First-principles data

compound; symmetry; experiment; functional; remark; result
Ge1 La2 Si3; Fmmm; -; r2SCAN; -; "Bader volume averaged over La sites 22.7 Å³; Bader volume averaged over Ge sites 23.4 Å³; Bader volume averaged over Si sites 21.7 Å³"
Fe1 Sb1 Sc4; C2/c; -; r2SCAN; -; average Fe spin magnetic moment within the atomic sphere 2.00 Bohr magnetons
B1 Ir1 Ni1; Fdd2; -; r2SCAN; -; "elastic shear modulus 74.5 GPa; Young's modulus E 202 GPa; Poisson's coefficient ν 0.36; ρ 13 g/cm^3; bulk modulus B 231 GPa; A^U 1.0"
C11H14N2OS; P-1; -; r2SCAN+rVV10; -; "energy above the convex hull 134 meV per atom; crystal binding energy relative to isolated atoms 4.75 eV per atom; ρ 1.41 g/cm^3"
C16H17N3O4; P-1; -; r2SCAN+rVV10; -; "hole mass mh at 12° off the b-axis 0.79 m0; effective hole mass along a direction tilted 12° from the normal to the a–b plane 6.5 m0"
AgPdF4; C2/m; -; r2SCAN shifted to the HSE06 gap; -; "refractive index at 10° from [001] at a wavelength of 589 nm 2.60; refractive index for 589 nm light polarised at an angle of 12° to the a-axis 3.69; n (λ = 589 nm, E at 6° to b) 4.68"
Ba3 O8 Sb2; R-3m; -; r2SCAN; -; energy separation ΔE to the next valence band 0.00 eV
Al2 Ba1 Cu3; Cmcm; -; r2SCAN; -; "Re εr at 633 nm wavelength -1.5; imaginary part of the dielectric function at 633 nm 19"
Au1 S1 Y3; Pnma; -; r2SCAN+rVV10; -; "unscreened plasma frequency 1.88 eV; rms electron group velocity at EF 2.84 ×10⁵ m/s; resistivity–mean free path product (ρλ) 41.7 ×10⁻¹⁶ Ω m²; minimum plasma frequency 0.86 eV; max. plasma freq. 2.86 eV; ρ0λ along the best axis 18.5 ×10⁻¹⁶ Ω m²"
Sr4CuAu3; Pmm2; -; r2SCAN; metallic, and in good metals electrons carry most of the heat; "B/G 2.10; speed of sound (longitudinal) 2.99 km s⁻¹; vt 1.61 km s⁻¹; average sound velocity 1.80 km s⁻¹; Debye temperature 174 K; minimum lattice contribution to the thermal conductivity 0.36 W/m·K"
potassium calcium triiodide; Cmcm; density 3.81 g/cm³; r2SCAN+rVV10; -; "energy above the convex hull 0.0 meV per atom; crystal binding energy relative to isolated atoms 3.30 eV per atom; ρ 3.88 g/cm^3; E_form (SOC) -1.781 eV per atom"
K3 Po2; C2/c; -; r2SCAN+rVV10; -; "occupation n_3p per K atom 6.0; normalized first moment of the occupied K 3p projected density of states about EF -15.09 eV; occupation n_6p per Po atom 5.0; normalized first moment of the occupied Po 6p projected density of states about EF -1.96 eV"